r2SCAN+rVV10 run on Co_3/m-HfO2(-111) with 2.3 terminal OH/nm² and 2.3 bridging OH/nm², lowest form found, unreacted with the surface (remark: this method missed its lab check; rests on an intact structure that is metastable against reacting with the surface; the reference is hcp Co, though this method puts fcc lower) finished: E_form per atom (vs. bulk metal) = 2.01 eV
HSE06 on r2SCAN geometries run on amorphous ternary oxide containing indium and gallium in a mole ratio of 2 to 1, In atom (bonded to 5 O; to 6 O without the defect; 2.65 Å from the defect) at an O vacancy (charge 0; the missing O was bonded to 2 In and 2 Ga; nearest metals Ga at 1.6 Å, Ga at 1.7 Å, In at 2.6 Å, In at 2.8 Å and Ga at 3.4 Å) (remark: such values missed their lab check, which had only other elements; a learned potential made the glass; includes a lasting rearrangement of the glass) finished: quadrupole coupling constant C_Q of ¹¹⁵In = 223 MHz
G0W0@ωB97X-D3(BJ)//ωB97X-D3(BJ) run on gaseous PH(NEt2)2, name: bis(diethylamino)phosphine finished: ionisation energy of occupied level 7, counted from the highest, degenerate levels grouped = 12.8 eV, ionisation energy of occupied level 8, counted from the highest, degenerate levels grouped = 13.1 eV, ionisation energy of occupied level 9, counted from the highest, degenerate levels grouped = 13.4 eV, ionisation energy of occupied level 10, counted from the highest, degenerate levels grouped = 14.1 eV, ionisation energy of occupied level 11, counted from the highest, degenerate levels grouped = 14.1 eV, ionisation energy of occupied level 12, counted from the highest, degenerate levels grouped = 14.5 eV
r2SCAN meta-GGA run on cubic InAs (No. 216), in shear on (111) along [-1-12], other stresses relaxed (remark: not checked against measurements) finished: engineering shear strain γ_m corresponding to the stress maximum = 31.5 %
DFT (PBEsol) run on cation-codoped polar orthorhombic HfO2 containing Si (6.25% of cation sites) and Sn (6.25% of cation sites), stress-free, one quasi-random Hf28Si2Sn2O64 cell, uniform polarization reversal with oxygen crossing the cation planes, through Pbcm (remark: not checked against measurements; the polar phase is strongly distorted) finished: transition-state energy for polarization switching, relative to the initial polar state = 177.1 meV per formula unit, energy difference between the reversed and initial states at fixed dopant positions = 1.6 meV per formula unit, P_s along c (ΔP/2) = 86.7 μC/cm²
r2SCAN meta-GGA run on cubic CoSi2 (No. 225), (111) cleavage through a layer of substitutional B on Si sites, fluorite-type structure, 2.05 B per nm² or 1 per 4 primitive cells of the plane, neutral cell, cut between atomic planes 1.53 Å apart, with Si outermost on both sides, with B on the relaxed surface after cleaving finished: work function φ (of the face with B) = 5.1 eV
HSE06 hybrid DFT run on anatase TiO2 (I41/amd), vacancy of Ti, net spin 2 μB at charge 0 and 1 μB at charge -1, in a metastable form at charge 0 (remark: one charge is never the lowest (negative U); from an extrapolated curve; such values missed their lab check) finished: structural relaxation energy of the q = 0 state from the atomic positions of the q = -1 state = 1.39 eV
TASK run on near-interface V_N, Si3N4 on the polar faces of GaN, 2.2 Å into the amorphous Si3N4 from interface 2, the N face, (000-1), of GaN against Si3N4, at a site bonded to 3 Si (remark: one site in one model; a metastable level in HSE06; a nearby site is lower; a lower state of another sort isn't counted; its rebonding leaves an atom further out short of a bond; not converged with the cell's size; the same calculation in HSE06 missed its lab check) finished: thermodynamic charge-state transition energy (+3/+2) from the valence band top of GaN = 1.43 eV